Formula  Symmetry  experiment  Functional  Remark  Result
C34H26F2N10O4Pd  P-1, #2  -  r²SCAN+rVV10  -  energy of formation 0.0 eV per atom
CaIn4Mg6  P-6m2, #187  -  DFT (r2SCAN)  -  unscreened plasma energy of free electrons 4.31 eV; least unscreened plasma energy over polarisations 4.16 eV; lowest plasmon 11.16 eV; plasmonic quality −ε1/ε2 at 633 nm 0.31; sunlight absorbed by an opaque piece 29 %; daylight through a 10 nm film 13 %
Au5Pd6Y  Cmmm, #65  -  DFT (r2SCAN)  -  mean Bader basin volume (Y) 12.9 Å³; mean Bader basin volume (Pd) 16.2 Å³; mean Bader basin volume (Au) 18.2 Å³
BaInSn  P63/mmc, #194  -  DFT (r2SCAN)  -  reflectance (450 nm) 47 %; reflectance (550 nm) 50 %; reflectance (633 nm) 54 %; reflectance (650 nm) 54 %
Tb2Fe3Si5  P4/mnc  -  DFT (r2SCAN)  4f moments left out  log moment slope with log volume 6.21; hydrostatic bulk modulus 139 GPa
C4H9Cl2N3Pt  C2/c, #15  -  r²SCAN+rVV10  -  mean Bader charge (Pt) 0.74 e; mean Bader charge (C) 0.60 e; mean Bader charge (N) -1.27 e; mean Bader charge (H) 0.20 e; mean Bader charge (Cl) -0.58 e
Be2O6PaRb3  P-3m1, #164  -  DFT (r2SCAN)  -  mean Bader charge (Rb) 0.84 e; mean Bader charge (Be) 1.74 e; mean Bader charge (Pa) 2.96 e; mean Bader charge (O) -1.49 e
C14H38N8NiO12  P-1, #2  -  r²SCAN+rVV10 shifted to the HSE06 gap  -  refractive index at long wavelengths 1.65; electronic permittivity 2.72; refractive index at 589 nm 1.68; birefringence at long wavelengths 0.216; birefringence at 589 nm 0.248; Abbe number 28
P  P2/m  P (cubic P4, I-43m): density = 1820 kg/m³ (298 K); P (phase not stated): cohesive energy = 331 kJ/mol (atomization enthalpy at 0 K)  r²SCAN+rVV10  -  energy above hull 14 meV/atom; cohesive energy 3.54 eV/atom; density 2.55 g/cm³
H2NO5Pr  P21, #4  -  r²SCAN+rVV10  -  electrons per atom (filled shells, Pr 5d) 1.1; band centre from the valence band top (filled shells, Pr 5d) -2.42 eV; electrons per atom (filled shells, N 2p) 1.8; band centre from the valence band top (filled shells, N 2p) -7.64 eV; electrons per atom (filled shells, H 1s) 0.3; band centre from the valence band top (filled shells, H 1s) -4.70 eV
B2GeRu5Ti2  P4/mbm, #127  -  DFT (r2SCAN)  -  resistivity times mean free path along worst axis 33.3 ×10⁻¹⁶ Ω m²
C8H2Ag5N5O9  P-1, #2  -  hybrid DFT (HSE06)  -  calculated band gap 2.8 eV
spinel Cr2HgS4  -  -  DFT (r2SCAN)  -  mean spins with what they induce (Cr) 3 μB
C15H10N2O  P-1, #2  -  hybrid DFT (HSE06)  -  calculated band gap 3.9 eV
AgAsSr2  Amm2, #38  -  r²SCAN+rVV10  -  wavelength (dip in reflectance) 420 nm; reflectance (dip in reflectance) 33 %
In2MnS6Zr2  C2/m, #12  -  DFT (r2SCAN)  -  energy above hull 40 meV/atom; cohesive energy 4.65 eV/atom; density 4.12 g/cm³